## orthorhombic HfO2 (space group Pbca)
GGA-PBE results
distance from Hf to its farthest first-shell neighbor: 2.234 Å